First-principles data

formula & symmetry & system & functional & largest displacement of a host atom [Å] \\
\hline
Fe3Sn7 & Im-3m & neutral C interstitial, 40-atom cell & r2SCAN & 0.321 \\